{"compound": "bare W(110) versus amorphous Si3N4 with 4.3 NH2 and 4.3 NH per nm²", "system": "initial uptake of tetrakis(dimethylamido)hafnium after the inhibitor benzaldehyde (100 Pa; a layer with a one-molecule gap in each cell wherever it stays), precursor at 10 Pa", "method": "transition-state theory on optB88-vdW//r²SCAN+rVV10 (no better than guessing on published processes)", "remark": "r2SCAN+rVV10 missed its lab check on sticking probabilities; first steps on ideal surfaces, not a film's selectivity; one patch of a glass that a learned potential made; the slab has a lower form; this approach missed its lab check on selectivity; uptake on W(110) may be too high", "log10 of the uptake selectivity for W(110) over Si3N4 (ratio of rates) at 150 °C": 0.3, "log10 of the uptake selectivity for W(110) over Si3N4 (ratio of rates) at 250 °C": 1.9, "log10 of the uptake selectivity for W(110) over Si3N4 (ratio of rates) at 350 °C": 2.5}